Calculated properties

compound & symmetry & theory & E_f [eV/atom] \\
\hline
Sn₂TiTe₆ & P3̄m1, trigonal & BEEF-vdW & -0.25 \\